- MoSi3C4 (Fmm2): PBEsol computed band gap 0.00 eV
- Ca₂CrTaO₆ (C2/m, No. 12), neutral antisite chromium on the calcium sublattice, 40-atom cell: DD-RSH-CAM (remark: not the ground state) computed widest gap near the Fermi level 4.708 eV, computed gap between filled and empty levels 4.708 eV, net spin moment of the cell 16 μB, largest spin moment on one atom 3.407 μB
- Bi₂SbSe₃ (P3̄m1, No. 164), tin replacing bismuth (site 2 of 2), 1 in 12: r2SCAN+D3(BJ) (remark: doubtful) lattice constant c 23.40 Å
- Zr2SSe3 (Pmn21), sheet, 1 layer: rev-vdW-DF2 (remark: doubtful: it includes the strain energy of another functional's geometry) energy of formation -1.38 eV/atom
- HfTe5 (Cmcm), Ta substituting for Hf, 1 in 6: PBEsol (remark: doubtful: it includes the strain energy of another functional's geometry) substitution energy 1.98 eV
- Zr₃TaSe₈ (C2/m, No. 12), two-dimensional crystal, 2 layers: r2SCAN+D3(BJ) work function 5.14 eV
- FeSi4As2P2 (P1): HSE06 computed band gap 1.77 eV
- Sc4TiMnNi6 (P-3m1): MACE-MPA-0 (machine-learned potential) bulk modulus 116 GPa
- Hf₄Zr₃Ti (Pmn2₁, No. 31), tungsten replacing zirconium (site 1 of 2), 1 in 12: r2SCAN density of states within about 0.4 eV of the Fermi level 0.978 states/eV per atom
- Sn3Ge2Si (I-4m2): HSE06 (remark: doubtful: it includes the strain energy of another functional's geometry) energy of formation 0.07 eV/atom
- SrNi₄Ga₂ (I4/mcm, No. 140): MACE-MPA-0 (machine-learned potential) lowest optical phonon at the zone centre (negative if imaginary) 53.96 cm⁻¹
- Fe₄PtPd₂Ni₃ (P4mm, No. 99): HSE06 density of states within about 0.4 eV of the Fermi level 0.440 states/eV per atom, spin polarisation near the Fermi level -47.24 %, largest spin moment on one atom 3.398 μB